Calculated properties

## titanium nitride (Ti₄N) [Cmmm], neutral titanium vacancy (V_Ti) (15-fold site), 30-atom host supercell, Ti-rich regime
DFT-r2SCAN results
energy of formation: 4.1 eV

## Sn₅Ge₄Si₇ [Pm], neutral tin vacancy (V_Sn) (next to 1 Ge, 2 Si and 1 Sn), 32 atoms per supercell
DFT-HSE06 results
calculated energy of the lowest unoccupied state relative to the highest occupied state: 0.000 eV

## AgBrCl, neutral bromine-on-chlorine antisite (Br_Cl) in a sheet, 36 atoms per supercell
DFT-r2SCAN results
vertical height h between the lowest and highest atoms: 3.241 Å
mean outward displacement of first-shell atoms from the defect site: 0.000 Å
maximum change in position of a host atom: 0.046 Å

## Hf-Mn-Fe compound Hf₄MnFe₃ [P4/mmm]
DFT-PBEsol results
D(E) averaged from about 0.2 eV below to about 0.2 eV above E_F: 0.554 states/eV per atom
spin polarization around the Fermi energy: -24.88 %
arithmetic mean of the Voigt and Reuss shear moduli: 85.97 GPa
Hill-averaged Young's modulus: 223.2 GPa
C11: 347.5 GPa
C12: 107.6 GPa

## Hf2PdGe2 [P4/mbm], (100) surface, 6.5 Å film
DFT-PBEsol results
surface energy: 2.0 J/m2

## CdI2-type TiTe₂, 2D sheet, 1 ML
r2SCAN+D3(BJ) results
cleavage energy: 0.4 J/m2

## Pb₅Ge₃O₁₁ [P3], bismuth on the lead site (Bi_Pb) (site 7 of 9), 1 of 15 replaced
DD-r2SCANH results
calculated largest energy gap near the Fermi level: 2.824 eV
largest local spin magnetic moment μ_spin: 0.044 μ_B
experiment: undoped Pb5Ge3O11 (P3): band gap 3.2 eV (single crystal, approximate)

## MAX-phase Ti₂AlN(101̄0) slab, 12.8 Å slab
MS-PBEl results
electron work function: 3.7 eV

## Tl₂PtCl₅Br(100) slab [I4mm], 10.4 Å slab
r2SCAN+rVV10 results
ionization potential (IP): 7.1 eV

## zirconium titanium tin selenide (Zr₂TiSn₂Se₁₀) [P3m1]
HSE06+D3(BJ) results
calculated largest energy gap near the Fermi level: 0.795 eV
calculated energy of the lowest unoccupied state relative to the highest occupied state: 0.795 eV

## Ca2Rh4AlSi3 [C222], As substituting for Si (4-fold site), 1 in 9
DFT-r2SCAN results
ΔE_sub: 0.2 eV

## Nb3N2 [R-3c]
DFT-HSE06 results
calculated electronic band gap: 0.0 eV

## magnesium gallium nitride (Mg₆Ga₅N) [R3̄c], neutral gallium vacancy (V_Ga) (10-fold site), 24-atom host supercell, chemical potentials taken from the elemental phases
DFT-r2SCAN results
energy of formation: 0.6 eV

## Mg-In-Sn compound Mg₇In₄Sn [P3̄m1], neutral indium vacancy (V_In) (site 1 of 2), 48 atoms per supercell
mBEEF results
D(E) averaged from about 0.4 eV below to about 0.4 eV above E_F: 0.355 states/eV per atom

## tungsten aluminum oxide (WAlO₄) [C2/m], palladium on the aluminum site (Pd_Al), 1 of 8 replaced
DFT-r2SCAN results
a-axis length: 9.146 Å
unit-cell edge length b: 5.766 Å
unit-cell parameter c: 4.578 Å
average distance from the dopant site to its 6 nearest neighbors: 2.057 Å
volumetric strain based on volume per atom: 1.577 %

## Cd2HgSeTe2 [Cmc21], (010) surface, 3.9 Å film
TM results
CBM depth below vacuum: 3.8 eV

## Pb₄SnSSe₄(010) slab [C2/m], 4.3 Å slab
revTPSS results
CBM depth below vacuum: 3.1 eV

## CsUCuSe3 [Cmcm], neutral Se vacancy (4-fold site), 36-atom cell, from the pure elements
DFT (LDA) results
remark: doubtful: it includes the strain energy of another functional's geometry
energy of formation: 4.1 eV

## Pt-Pd compound Pt₃Pd₇ [C2/m], (100) surface plane, 6.9 Å slab
HSEsol results
remark: doubtful: it includes the strain energy of another functional's geometry
surface energy: 2.0 J/m2

## MgAg2SiS4 [I-42m], (100) surface, 5.5 Å film
MACE-MPA-0+D3(BJ) (machine-learned potential) results
surface energy: 0.5 J/m2

## Sn₃GeO₈ [Cm], neutral germanium-on-tin antisite (Ge_Sn) (site 3 of 3), 36 atoms per supercell
SCAN+rVV10 results
calculated largest energy gap near the Fermi level: 2.430 eV
calculated energy of the lowest unoccupied state relative to the highest occupied state: 2.430 eV

## strontium tungsten oxide (SrWO₄) [P2/c], (010) surface plane, 11.6 Å slab
DFT-PBEsol results
calculated E_g (direct): 3.874 eV

## MnCoZn2 [Pmmm]
DFT-PBEsol results
a-axis length: 2.599 Å
unit-cell edge length b: 3.637 Å
unit-cell parameter c: 5.169 Å
D_calc: 8.316 g cm⁻³
mean NN distance: 2.538 Å
average nearest-neighbor distance around Co (CN = 12): 2.571 Å

## vanadium hafnium niobium carbide (VHf₃NbC₅), film, in (010) orientation,, thickness ≈ 9 Å, indices referred to the ordered cell, Ti substituted for the outermost Nb
HISS results
calculated electronic band gap: 0.0 eV

## GeSiO₄(010) slab [Pc], 7.1 Å slab
rigid-ion Morse (force field) results
remark: doubtful
surface energy: 2.0 J/m2

## Y-Ga-Al compound Y₄Ga₃Al [Pmm2], neutral interstitial xenon (Xeᵢ), 32-atom host supercell, chemical potentials taken from the elemental phases
PET-OMat-S (machine-learned potential) results
energy of formation: 4.6 eV

## tantalum tungsten molybdenum nitride (TaWMo₂N₄) [C2], neutral molybdenum vacancy (V_Mo) (site 2 of 2), 24-atom host supercell, chemical potentials taken from the elemental phases
r2SCAN+SOC results
remark: doubtful: it includes the strain energy of another functional's geometry
energy of formation: -1.6 eV

## Ag2GeS2Te [Imm2], (010) surface, 5.9 Å film
DFT-PBEsol results
CBM depth below vacuum: 4.6 eV

## LaNiCuSi2 [I-4m2], (100) surface, 4.1 Å film
DFT-HSE06 results
remark: doubtful
D(E) averaged from about 0.2 eV below to about 0.2 eV above E_F: 0.481 states/eV per atom

## Lu4Se3S [Pm-3m]
DFT-HSE06 results
calculated electronic band gap: 0.0 eV

## CaHOF(010) slab [Pmn2₁], 11.1 Å slab
DFT-r2SCAN results
ionization potential (IP): 7.0 eV

## Au-Ag-Zn compound Au₁₂AgZn₃ [P4/mmm], neutral zinc-on-gold antisite (Zn_Au) (site 5 of 5), 32-atom host supercell, chemical potentials taken from the elemental phases
OFR2 results
remark: doubtful: it includes the strain energy of another functional's geometry
energy of formation: -0.1 eV